the reaction cyclo[C(CH(CH3)2)CHCH2C(CH3)CHCH]* → cymene* + H* on Ru(0001), cymene: p-cymene; rev-vdW-DF2; C-H separation at the saddle point for the dissociating bond: 1.55 angstrom; magnitude of the TS imaginary frequency with the slab atoms held fixed: 918 1/cm; Bader charge on the adsorbate in the transition state (net): -0.37 e; ZPE difference between transition state and initial state: -0.15 eV